DFT results

solid Pt(C8H8NO)2 (C8H8NO has SMILES CC([O-])=Cc1ccccn1), molecular solid, space group: P21/c, formula units per primitive cell: 2, packing: hypothetical, from the Pd analog / rev-vdW-DF2 / mean Pt-O bond length: 2.008 Å / mean Pt-N bond length: 2.045 Å / shortest intermolecular C-H contact: 2.64 Å / shortest intermolecular C-C contact: 3.30 Å / shortest intermolecular H-H contact: 2.26 Å / shortest intermolecular Pt-C contact: 3.59 Å